First-principles data

CeCu4Al2 in I4/mmm by r2SCAN → modulus of rigidity 54 GPa, modulus of elasticity 139 GPa
ReSbO6 in P21/m by r2SCAN+rVV10 → modulus of rigidity 97 GPa, modulus of elasticity 209 GPa
AcIr2Zn4 in P42/mnm, no. 136 by r2SCAN → modulus of rigidity 26 GPa, modulus of elasticity 73 GPa
Mg2CdTeSe2 in P63mc, no. 186 by r2SCAN+rVV10 → modulus of rigidity 15 GPa, modulus of elasticity 40 GPa
ScMg2Cu in I4/mmm by r2SCAN → modulus of rigidity 32 GPa, modulus of elasticity 80 GPa
InB3O6 in Ibam, no. 72 by r2SCAN → modulus of rigidity 61 GPa, modulus of elasticity 162 GPa
HfCl in R-3m by r2SCAN → modulus of rigidity 13 GPa, modulus of elasticity 35 GPa
Mg3CdSe4 in Pm-3m, no. 221 by r2SCAN+rVV10 → modulus of rigidity 44 GPa, modulus of elasticity 108 GPa
Ba2MgO3 in C2/c by r2SCAN → modulus of rigidity 36 GPa, modulus of elasticity 94 GPa
ScWN2 in P-1, no. 2 by r2SCAN+rVV10 → modulus of rigidity 189 GPa, modulus of elasticity 469 GPa
Bi5Cu4S10 in C2/m, no. 12 by r2SCAN → modulus of rigidity 22 GPa, modulus of elasticity 57 GPa
Ba16CrGe16Si15 in R3, no. 146 by r2SCAN → modulus of rigidity 29 GPa, modulus of elasticity 73 GPa
FeIrO4 in I41md, no. 109 by r2SCAN → modulus of rigidity 86 GPa, modulus of elasticity 230 GPa
Ca16CuSi7O32 in P1, no. 1 by r2SCAN → modulus of rigidity 54 GPa, modulus of elasticity 138 GPa
Mg5GaSn in P4/mmm, no. 123 by r2SCAN → modulus of rigidity 23 GPa, modulus of elasticity 60 GPa
GaSiTe in R-3m, no. 166 by r2SCAN+D4 → modulus of rigidity 23 GPa, modulus of elasticity 57 GPa